Calculated properties

* TaPd in P4/nmm: DFT (PBEsol) N(E) within ~0.2 eV of EF 0.550 states/eV per atom, mean carrier speed at the Fermi energy 4.489 10⁵ m/s, shear modulus (VRH average) 69.61 GPa, E_VRH 189.5 GPa, elastic tensor component C11 272.6 GPa, elastic tensor component C12 240.6 GPa
* MgRh6Pt in C2/m: DFT (r2SCAN) lattice parameter along the a axis 8.551 Å, b-axis length 3.855 Å, lattice parameter c 7.710 Å, D_calc 12.27 g/cm³, avg. NN distance rNN 2.691 Å, β (conventional cell) 117.0 °
* Cs2RbIrO6 in Fm-3m: DFT-LDA νH 0.326, vL (polycrystal) 3.774 km/s, shear sound speed (polycrystalline) 1.918 km/s, θD from elastic constants 245.7 K
* Ti2Co3Mg2 in R3m: SevenNet-l3i5 (machine-learned potential) ΔEf 0.1 eV atom⁻¹
* ordered LuSe0.8S0.2 in I4/mmm: DFT (r2SCAN) D_calc 9.368 g/cm³, avg. NN distance rNN 2.720 Å, lattice parameter along the a axis 3.885 Å, lattice parameter c 28.72 Å, average distance from the Lu site to its 6 nearest neighbors 2.810 Å
* VWS3Se in P3m1: rVV10 total magnetic moment per atom 0.1 μ_B/atom
* HgBrI in Cmc21, at a pressure of 1 GPa: HSE06+D3 threshold energy for strong absorption (10 per micrometer) 3.798 eV, reflectivity at 589 nm 14.56 %, refractive index n (λ = 589 nm) 2.234, Im(ñ) at 589 nm 0.000, refractive index n (λ = 193 nm) 2.372, Im(ñ) at 193 nm 1.734
* C2H6Hg in P21/c, at a pressure of 0.5 GPa: MS0 (remark: doubtful) hole conductivity effective mass (directional harmonic mean) 2.606 m0
* PdAuGa2 in P4/mmm: mBEEF atomic volume 15 Å^3/atom
* β-cristobalite-type germanium(IV) oxide in I-42d: DFT (r2SCAN) shear modulus (VRH average) 18.94 GPa, E_VRH 46.40 GPa, elastic tensor component C11 62.76 GPa, elastic tensor component C12 -7.28 GPa, elastic tensor component C13 23.99 GPa; vs observed: GeO2 (amorphous): Young's modulus = 43 GPa; GeO2 (amorphous, vitreous): shear modulus = 18.9 GPa (77 K)
* Ag2CdGeS3Se in Cm: SCAN+rVV10 hole conductivity effective mass (directional harmonic mean) 0.316 m0
* magnesium germanium diphosphide in I-42d, at a pressure of 3 GPa: PET-MAD-S 1.6 (machine-learned potential) atomic volume 21 Å^3/atom
* Cu4HfGeO8 in C2/m: DFT (r2SCAN) N(E) within ~0.4 eV of EF 0.392 states/eV per atom, near-EF spin polarization -87.05 %, largest local spin magnetic moment μ_spin 0.753 Bohr magnetons
* ordered In0.5Ga0.5P0.5As0.5 in Pmm2, (001) in-plane biaxial strain of +0.8%: M08-SO calculated bandgap energy 2.6 eV
* Cs4CdAs2 in R-3m: evGW@r²SCAN calculated direct band gap 1.986 eV
* Ba3Zn2Pb2Si2 in Cm: hybrid DFT (HSE06) calculated bandgap energy 0.0 eV